Experiment gives unstrained Cu2ZnGeSe4 (phase not stated) a band gap of 1.57 eV (300 K, direct, average or recommended value). Calculations on stannite Cu2ZnGeSe4 (I-42m) (+3% biaxial strain in the (001) plane, other dimensions held) with DFT-PBEsol yield a calculated band gap Eg of 0.0 eV.
Calculations on MnCoAs4 (P2/m) with revPBE yield a calculated band gap Eg of 0.0 eV.
With DFT-PBE, we obtain for CuPt-ordered InGaSb2 (R3m) (+2.4% biaxial strain in the (0001) plane, other dimensions held) a ΔE vs. the undeformed cell of 10.51 meV per atom and an average of the two in-plane principal stresses (tension taken as positive) of 2.046 GPa.
With DFT-PBE, we obtain for Cd3SSe2 (I-4m2) a lowest zone-center optical phonon frequency (negative if imaginary) of 40.69 cm^-1.